Calculated properties

| compound | space group | method | result | measured |
|---|---|---|---|---|
| Ga2Se5 | C2 | r²SCAN | crystal density 4.71 g/cm³; energy above the lowest-energy combination of other phases 28 meV atom⁻¹; cohesive energy (E_coh) 3.09 eV atom⁻¹ | - |
| GeMgP2 | I-42d | r2SCAN+rVV10 | crystal density 3.01 g/cm³; energy above the lowest-energy combination of other phases 11 meV atom⁻¹; cohesive energy (E_coh) 3.63 eV atom⁻¹ | GeMgP2 (sphalerite, F-43m): density = 2.92 g/cm³ (298 K, X-ray) |
| La2S5Sn | Pbam | r2SCAN+rVV10 | crystal density 5.14 g/cm³; energy above the lowest-energy combination of other phases -30 meV atom⁻¹; cohesive energy (E_coh) 5.24 eV atom⁻¹ | - |
| orthorhombic As2BaZn2 | - | r2SCAN+rVV10 | crystal density 6.09 g/cm³; energy above the lowest-energy combination of other phases -121 meV atom⁻¹; cohesive energy (E_coh) 3.18 eV atom⁻¹ | - |
| YNi3 | R-3m | r²SCAN | crystal density 7.79 g/cm³; energy above the lowest-energy combination of other phases -3 meV atom⁻¹; cohesive energy (E_coh) 4.87 eV atom⁻¹; DOS at the Fermi level 0.72 per eV per atom | - |
| Ir5Ru4 | I4/mmm | r²SCAN | crystal density 18.14 g/cm³; energy above the lowest-energy combination of other phases 27 meV atom⁻¹; cohesive energy (E_coh) 6.78 eV atom⁻¹; DOS at the Fermi level 0.87 per eV per atom | - |
| CaV2O5 | Pmmn | r2SCAN+U+rVV10 | crystal density 3.76 g/cm³; energy above the lowest-energy combination of other phases -10 meV atom⁻¹ | - |
| CoPSe | Pbca | r²SCAN | crystal density 6.36 g/cm³; energy above the lowest-energy combination of other phases -48 meV atom⁻¹; cohesive energy (E_coh) 4.02 eV atom⁻¹ | density = 6.39 g/cm³ (pararammelsbergite type, 298 K, X-ray density) |